Computed values

With PBEsol, we obtain for tetragonal zirconium silicate (ZrSiO4) in P4/mmm an enthalpy of formation of -2.41 eV/atom. In the lab, ZrSiO4 (zircon, I41/amd) shows a formation enthalpy of -2023.8 kJ/mol, or -3.4959 eV/atom (298 K).
With PET-OMat-S (machine-learned potential), we obtain for MoCrB8 in C2/m an enthalpy of formation of -0.18 eV/atom.
With PBEsol, we obtain for TiSiO4 in C2 (+3% uniaxial strain along [001]) a V/N of 18.9 Å3/atom.
Calculations on tetragonal TaRuC2 in P4/mmm with LDA (remark: doubtful: it includes the strain energy of another functional's geometry) yield an enthalpy of formation of 0.17 eV/atom.